- Mn4FeTe5 (space group R-3m), (10-14) surface: r2SCAN (remark: perhaps lowered by a distortion) surface energy 0.5 J/m²
- Cu5AlSi (space group Cm): r2SCAN, from the Fermi surface mean plasma frequency 6.99 eV
- CaLaAg2O4 (space group P4/mmm): PBEsol net moment 0.0 μB per atom
- β″-MgAl₃, (111)-oriented surface: r2SCAN work function 3.9 eV